DFT-PBEsol gives MnCdC2O6 (R-3) a formation energy of -1.43 eV atom⁻¹. PBE+U predicts that VLaSr3O6 (C2/c, No. 15) has a formation energy of -3.13 eV atom⁻¹. DFT-PBE predicts that ZrCuCaO4 (I4mm, No. 107) (remark: doubtful: it includes the strain energy of another functional's geometry) has a formation energy of -2.38 eV atom⁻¹. DFT (LDA) gives AlNdGe (I41md, No. 109) a formation energy of -0.61 eV atom⁻¹. DFT-PBE gives TiHfBa2O6 (Fm-3m, No. 225) a formation energy of -3.26 eV atom⁻¹. DFT-PBE predicts that Zr2TiCrN4 (P2/m) has a formation energy of -1.33 eV atom⁻¹. DFT (LDA) predicts that Pb3SSe2 (I4/mmm) (remark: doubtful: it includes the strain energy of another functional's geometry) has a formation energy of -0.54 eV atom⁻¹. BLYP gives WC-type MoN (P-6m2) a formation energy of -0.46 eV atom⁻¹. When MoN (phase not stated) is measured, the formation enthalpy is -70 kJ/mol. PBE+D3(BJ) gives WNbS2Te2 (P3m1, No. 156) a formation energy of -0.61 eV atom⁻¹. DFT-r2SCAN predicts that Hf2ZrCN2 (Imm2) has a formation energy of -1.77 eV atom⁻¹. DFT-PBE gives rock-salt TiC a formation energy of -0.90 eV atom⁻¹. In experiments on it, the formation enthalpy is -184.1 kJ/mol (298.15 K, oxygen bomb calorimetry). DFT-PBE gives Ga2Pd2Sm (I4/mmm, No. 139) a formation energy of -0.74 eV atom⁻¹. PET-OMat-S (machine-learned potential) predicts that Al6NbTi (P4/mmm, No. 123) has a formation energy of -0.41 eV atom⁻¹. PET-MAD-S 1.6 (machine-learned potential) predicts that Bi2Pt2ZrSr (R3m, No. 160) has a formation energy of -0.89 eV atom⁻¹. DFT-PBE gives CaBe2Ge2-type Ni2NdAs2 a formation energy of -0.83 eV atom⁻¹. DFT-PBE gives Al2SiO5 (C2/c, No. 15) (remark: doubtful: it includes the strain energy of another functional's geometry) a formation energy of -2.76 eV atom⁻¹. Experimentally, Al2SiO5 (sillimanite, Pnma) has a formation enthalpy of -2585.8 kJ/mol (298.15 K).